Calculated properties

crystal  space group  method  result  observed
monoclinic C2H6CoO6  P21/c, no. 14  HSE06  calculated least direct gap 4.71 eV  -
rhombohedral Mn2CrGeSe6  R3, no. 146  r2SCAN  elastic constant (C11) 112 GPa; elastic constant (C12) 47.8 GPa; elastic constant (C13) 49.6 GPa; elastic constant (C33) 101 GPa; elastic constant (C44) 31.0 GPa; elastic constant (C14) -4.9 GPa  -
triclinic MnSeO4·5H2O  P-1, no. 2  r²SCAN+U+rVV10  net moment 0.24 μB per atom  -
Na6VH8  Fm-3m  r2SCAN  calculated least direct gap 1.99 eV  -
hexagonal KZnP  P63/mmc, no. 194  r2SCAN  shear modulus 30.4 GPa; Young's modulus 73.4 GPa; Poisson ratio 0.21; density 3.10 g/cm³; hydrostatic bulk modulus 37.2 GPa; universal anisotropy index 1.3  -
orthorhombic CsNaPbO3  Cmcm, no. 63  r2SCAN  mean Bader charge (Cs) 0.83 e; mean Bader charge (Na) 0.88 e; mean Bader charge (Pb) 1.94 e; mean Bader charge (O) -1.22 e  -
NH6AsO4  I-42d  r2SCAN  energy above hull 34 meV/atom; cohesive energy 3.68 eV/atom; density 2.36 g/cm³  density 2.31 g/cm³ (single crystal)
orthorhombic Fe3OF5  Cmmm, no. 65  r²SCAN+U shifted to the HSE06 gap  refractive index at long wavelengths 1.74; electronic permittivity 3.04; refractive index at 589 nm 1.86; birefringence at long wavelengths 0.188; birefringence at 589 nm 0.181; onset of direct absorption at 1 per μm 1.59 eV  -
monoclinic Mg2Al  C2/m, no. 12  r2SCAN  reflectance (450 nm) 90 %; reflectance (550 nm) 89 %; reflectance (633 nm) 89 %; reflectance (650 nm) 89 %  -
tetragonal Pt4Cu2In2B  I4/mmm, no. 139  r2SCAN  permittivity at 633 nm (ε1) 2.6; permittivity at 633 nm (ε2) 15  -
orthorhombic Sc4CoPt3  Pmmm, no. 47  r2SCAN  field gradient Vzz (Co) -2.94 ×10²¹ V/m²; field gradient's asymmetry (Co) 0.06; quadrupole coupling size (Co) 29.8 MHz; highest NQR line (Co) 6.39 MHz  -
Pd4Ag3Zn2  C2/m  r2SCAN  states at the Fermi level 0.30 per eV per atom  -